DFT results

| crystal | symmetry | theory | Pd 4d PDOS at E_F (states/eV/Pd atom) | Cu 3d PDOS at E_F (states/eV/Cu atom) | Ge 4s PDOS at E_F (states/eV/Ge atom) | Ge 4p PDOS at E_F (states/eV/Ge atom) |
|---|---|---|---|---|---|---|
| rhombohedral Pd12Cu6Ge | R-3 | r²SCAN | 0.74 | 0.17 | 0.10 | 0.35 |